crystal & case & method & remark & result \\
\hline
oxygen vacancy with 2 incorporated hydrogen atoms near the interface of amorphous Al2O3 on amorphous SiO2 & 1.7 angstroms inside the SiO2 (amorphous) from interface 1 & r2SCAN & one site in one model; this method missed its lab check & bond length O-H (q = +2) 0.982 angstrom; harmonic O-H bond-stretching frequency, q = +2 3362 cm-1; anharmonically corrected O-H stretching frequency, q = +2 3087 cm-1; harmonic ω(O-D) at charge state +2 2447 cm-1; anharmonic O-D stretching frequency, charge state +2 2302 cm-1 \\
(V_N + H) near the interface of GaN(0001) with overlying HfO2 & Ga-face GaN(0001)/HfO2, interface no. 1, 1.5 Å on the GaN side & r2SCAN & one site in one model; the passivant doesn't stay bonded at the defect; its depth differs with its charge; this method missed its lab check & bond length O-H (q = +4) 1.029 angstrom; harmonic O-H bond-stretching frequency, q = +4 2451 cm-1; harmonic ω(O-D) at charge state +4 1784 cm-1; anharmonic O-D stretching frequency, charge state +4 1382 cm-1 \\
V_O–2H complex near the a-Al2O3/β-Ga2O3(-201) interface & 3.1 angstroms inside the Al2O3 (amorphous) from interface 1 & r2SCAN & one site in one model; the passivant doesn't stay bonded at the defect; its depth differs with its charge; this method missed its lab check & bond length O-H (q = +4) 0.989 angstrom; harmonic O-H bond-stretching frequency, q = +4 3227 cm-1; anharmonically corrected O-H stretching frequency, q = +4 2899 cm-1; harmonic ω(O-D) at charge state +4 2349 cm-1; anharmonic O-D stretching frequency, charge state +4 2177 cm-1 \\
O vacancy with added H and OH near the interface of HfO2/SiO2 on Si(001) & 0.1 Å into the amorphous SiO2 from interface 1, the upper (001) face of silicon against SiO2 & r2SCAN & one site in one model; this method missed its lab check & bond length O-H (q = 0) 0.964 angstrom; harmonic O-H bond-stretching frequency, q = 0 3773 cm-1; anharmonically corrected O-H stretching frequency, q = 0 3603 cm-1; harmonic ω(O-D) at charge state 0 2747 cm-1; anharmonic O-D stretching frequency, charge state 0 2656 cm-1 \\
a Ge dangling bond (backed by three O) with added OH near the interface of nitrided GeO2 on Ge(001) & 5.1 Å into the amorphous GeO2 from interface 1 & r2SCAN & one site in one model; this method missed its lab check & bond length O-H (q = 0) 0.973 angstrom; harmonic O-H bond-stretching frequency, q = 0 3621 cm-1; anharmonically corrected O-H stretching frequency, q = 0 3414 cm-1; harmonic ω(O-D) at charge state 0 2636 cm-1; anharmonic O-D stretching frequency, charge state 0 2526 cm-1 \\
Ga dangling bond (backed by three As) with added OH near the interface of HfO2 on GaAs(110) & 0.9 Å into GaAs from interface 2, bottom GaAs (110) face / HfO2 & r2SCAN & one site in one model; the passivant also bonds to other atoms; this method missed its lab check & bond length O-H (q = 0) 0.968 angstrom; harmonic O-H bond-stretching frequency, q = 0 3692 cm-1; anharmonically corrected O-H stretching frequency, q = 0 3490 cm-1; harmonic ω(O-D) at charge state 0 2688 cm-1; anharmonic O-D stretching frequency, charge state 0 2581 cm-1 \\